According to TASK, K2LiGaF6 (space group Fm-3m) has a calculated TASK lowest direct band gap minus fundamental band gap of 0.00 eV.

At the TASK level, orthorhombic AgAlO2 shows a calculated TASK lowest direct band gap minus fundamental band gap of 0.21 eV.

According to TASK, Cs2PdSb2 (space group Cmcm) has a calculated TASK lowest direct band gap minus fundamental band gap of 0.15 eV.

At the TASK level, cubic double perovskite Sr2AlSbO6 shows a calculated TASK lowest direct band gap minus fundamental band gap of 0.00 eV.

According to TASK, Cs2Na(BF4)F2 (space group Amm2) has a calculated TASK lowest direct band gap minus fundamental band gap of 0.00 eV.

At the TASK level, YHfF7 (space group Ama2) shows a calculated TASK lowest direct band gap minus fundamental band gap of 0.00 eV.

According to TASK, SnSe (space group P3m1) has a calculated TASK lowest direct band gap minus fundamental band gap of 1.17 eV.

At the TASK level, Ba3SrTa2O9 (space group P-3m1) shows a calculated TASK lowest direct band gap minus fundamental band gap of 0.07 eV.

At the TASK level, rock-salt ScN shows a calculated TASK lowest direct band gap minus fundamental band gap of 1.00 eV.

According to TASK, BaAlBO4 (space group Cm) has a calculated TASK lowest direct band gap minus fundamental band gap of 0.03 eV.